DFT results

SCAN predicts that monoclinic KSbSe₂ (P2/c, No. 13) (remark: doubtful: it includes the strain energy of another functional's geometry) has an E_f of -0.76 eV/atom.
rev-vdW-DF2 gives a sheet of TiMoTe4 (C2/m) (1 layer) an E_f of -0.27 eV/atom.